Computed values

| crystal | symmetry | system | method | remark | conduction-band effective mass [m_0] |
|---|---|---|---|---|---|
| ordered Sc0.5In0.5N | P4/mmm | - | DFT (PBEsol) | - | 0.11 |
| A-type yttrium oxide | P-3m1 | ε_biax = -0.5% in the (0001) plane | DFT (PBEsol) | - | 0.77 |
| Ca1 Pb1 Te2 | P4/mmm | ε_biax = +0.8% in the (001) plane | optB88-vdW | - | 0.14 |
| Cl4 Cu1 Ga1 | P2/m | - | r²SCAN+D3(BJ) | doubtful | 0.68 |
| ordered In0.25Al0.75N | Cm | uniaxial strain ε = +1% along [001] | mBJ | - | 0.30 |
| Al1 B3 N2 P2 | Imm2 | - | PBE+D3(BJ) | - | 0.55 |
| ordered Sn0.125Si0.875C | Cm | uniaxial strain ε = -3% along [001] | GFN1-xTB (tight binding) | doubtful | 0.61 |
| pyrophanite (MnTiO3) | R-3 | +3.38% shear strain between [1-100] and [11-20] | DFT-LDA | doubtful | 2.35 |
| S8 Sn3 Zr1 | R-3m | - | r2SCAN meta-GGA | - | 0.46 |
| ordered Hf0.5Zr0.5O2 | P21/m | uniaxial strain ε = +1% along [100] | DFT (PBEsol) | - | 0.85 |
| ordered CuIn0.5Ga0.5O2 | P-3m1 | uniaxial strain ε = +2.4% along [1-100] | DFT (PBEsol) | - | 0.47 |
| ordered KTa0.5Nb0.5O3 | P4/mmm | - | DFT (PBE) | - | 0.41 |